Computed values

[CCSD(T) with measured sublimation enthalpies] reaction 1/2 [Cu(Me-amd)]2(g) + 1/2 CH3CH2OH(g) → Cu(s) + HMe-amd(g) + 1/2 CH3CHO(g), HMe-amd: N,N'-dimethylacetamidine, Me-amd: N,N'-dimethylacetamidinate: reaction enthalpy at 298 K = 0.19 eV